Calculated properties

[r2SCAN+rVV10] dimer-reconstructed Ge(100)-(2×1) surface with each dimer atom capped by one I, etch step (*Ge)2(*GeI)GeI + H(g) → Ge-H-Ge, with the radical bridging the two atoms whose bond has parted (H• breaking the Ge-Ge dimer bond), 1.28 nm² cell (remark: its electronic state is in doubt): change in zero-point energy from the separated reactants to the product = 0.16 eV
[r2SCAN+rVV10] amorphous Si3N4 with 4.3 NH2 and 4.3 NH per nm², etch step (*N)2SiF2 + HF(g) + H2O(g) → (*N)SiF3 + *NH + H2O(g) (HF breaking the Si-N back bond, with H2O as the proton's relay; once the site has reacted with 1 HF), at the Si that starts bonded to F at 1.59, F at 1.60, N at 1.71 and N at 1.73 Å, whose 1.71 Å bond breaks, 1.16 nm² cell (remark: its edge-sharing tetrahedra may be unusually reactive; one patch of a glass that a learned potential made; one site of one small amorphous model; the surface is metastable, as it has a lower form): zero-point energy correction to the reaction energy from separated reactants to separated products = 0.12 eV